With transition-state theory on RPBE//r²SCAN+rVV10, we obtain for the reaction Al-O-H* + InMe3 → Al-O-InMe2* + CH4 (next cycle's ligand exchange; following O-H* + AlMe3 → O-AlMe2* + CH4 and then O-AlMe2* + H2O → O-AlMe(OH)* + CH4 and then O-AlMe(OH)* + H2O → O-Al(OH)2* + CH4; the grafted Al is bonded to one O and one OH of the surface) on hydroxylated α-cristobalite SiO$_2$(101) (single silanols, 4.9 OH/nm²) (1.63 nm² cell) (remark: r2SCAN+rVV10 missed its lab check on barriers; the reference surface relaxed to a lower form; the starting fragment isn't quite the equation's) a lg(k/s⁻¹) for passage over the barrier from the adsorbed state at 100 °C of 8.1, a lg(k/s⁻¹) for passage over the barrier from the adsorbed state at 200 °C of 9.1, a lg(k/s⁻¹) for passage over the barrier from the adsorbed state at 300 °C of 9.8 and a lg(k/s⁻¹) for passage over the barrier from the adsorbed state at 400 °C of 10.2.